Simulation summary

Calculations on BaAgAuZn in No. 160 with r2SCAN meta-GGA yield an elastic modulus c11 of 91.1 GPa, an elastic modulus c12 of 44.0 GPa, an elastic modulus c13 of 30.0 GPa, an elastic modulus c33 of 66.2 GPa, an elastic modulus c44 of 15.7 GPa and an elastic modulus c14 of 2.7 GPa.
With r2SCAN meta-GGA, we obtain for LaRh2Al9 in I41/amd an elastic modulus c11 of 212 GPa, an elastic modulus c12 of 69.6 GPa, an elastic modulus c13 of 77.0 GPa, an elastic modulus c33 of 158 GPa, an elastic modulus c44 of 46.8 GPa and an elastic modulus c66 of 73.5 GPa.
Calculations on AuSiTe in Pnma with r²SCAN+rVV10 yield an elastic modulus c44 of 20.5 GPa, an elastic modulus c55 of 17.9 GPa and an elastic modulus c66 of 3.6 GPa.
Calculations on Ba₆Sr₂Ca in No. 11 with r2SCAN meta-GGA yield an elastic modulus c46 of 0.1 GPa.
With r²SCAN+U, we obtain for V₁₂O₂₉ in No. 2 an elastic modulus c24 of 3.5 GPa, an elastic modulus c25 of -0.4 GPa, an elastic modulus c26 of -0.2 GPa, an elastic modulus c34 of -0.3 GPa, an elastic modulus c35 of -0.3 GPa and an elastic modulus c36 of -0.1 GPa.
Calculations on Sr₂MnPd₃As₄ in No. 115 with r2SCAN meta-GGA yield an elastic modulus c11 of 129 GPa, an elastic modulus c12 of 54.2 GPa, an elastic modulus c13 of 70.8 GPa, an elastic modulus c33 of 128 GPa, an elastic modulus c44 of 38.9 GPa and an elastic modulus c66 of 24.3 GPa.
With r²SCAN+rVV10, we obtain for Ba3Sr2LaTe6 in C2/m an elastic modulus c46 of -6.8 GPa.
Calculations on CrSiSe₃ in No. 148 with r²SCAN+rVV10 yield an elastic modulus c15 of -4.2 GPa.
With r2SCAN meta-GGA, we obtain for Zr3Bi in P21/m an elastic modulus c46 of -4.0 GPa.
Calculations on Ba₂PdSn₃ in No. 69 with r2SCAN meta-GGA yield an elastic modulus c11 of 95.0 GPa, an elastic modulus c12 of 21.8 GPa, an elastic modulus c13 of 41.8 GPa, an elastic modulus c22 of 53.0 GPa, an elastic modulus c23 of 19.9 GPa and an elastic modulus c33 of 95.4 GPa.
With r2SCAN meta-GGA, we obtain for KAs₄O₆(N₃) in No. 191 an elastic modulus c11 of 155 GPa, an elastic modulus c12 of 62.0 GPa, an elastic modulus c13 of 8.5 GPa, an elastic modulus c33 of 29.1 GPa and an elastic modulus c44 of 1.5 GPa.
With r2SCAN meta-GGA, we obtain for Sc₄AlC₂S in No. 187 an elastic modulus c11 of 221 GPa, an elastic modulus c12 of 61.4 GPa, an elastic modulus c13 of 41.9 GPa, an elastic modulus c33 of 227 GPa and an elastic modulus c44 of 59.7 GPa.
Calculations on V6O11 in P-1 with r²SCAN+U yield an elastic modulus c11 of 333 GPa, an elastic modulus c12 of 147 GPa, an elastic modulus c13 of 132 GPa, an elastic modulus c22 of 355 GPa, an elastic modulus c23 of 110 GPa and an elastic modulus c33 of 330 GPa.
With r2SCAN meta-GGA, we obtain for Nb₃Mo₄ in No. 139 an elastic modulus c11 of 416 GPa, an elastic modulus c12 of 138 GPa, an elastic modulus c13 of 142 GPa, an elastic modulus c33 of 405 GPa, an elastic modulus c44 of 62.7 GPa and an elastic modulus c66 of 67.5 GPa.
With r2SCAN meta-GGA, we obtain for Mo3Fe8Ir in P3m1 an elastic modulus c11 of 310 GPa, an elastic modulus c12 of 117 GPa, an elastic modulus c13 of 139 GPa, an elastic modulus c33 of 339 GPa, an elastic modulus c44 of 70.4 GPa and an elastic modulus c14 of 2.7 GPa.
With r2SCAN meta-GGA, we obtain for ScZr₂ in No. 63 an elastic modulus c11 of 140 GPa, an elastic modulus c12 of 47.8 GPa, an elastic modulus c13 of 50.2 GPa, an elastic modulus c22 of 149 GPa, an elastic modulus c23 of 51.4 GPa and an elastic modulus c33 of 150 GPa.